Computed values

* L12 Pd3Sn (space group Pm-3m), uniaxially strained by -0.5% along [111]: rev-vdW-DF2 lowest q = 0 optical phonon frequency ν_opt (minus sign if imaginary) 107.4 1/cm
* Ti2N2ClBr (space group Pmm2), -1.5% biaxial strain parallel to (001): PBE+D3(BJ) lowest q = 0 optical phonon frequency ν_opt (minus sign if imaginary) 77.88 1/cm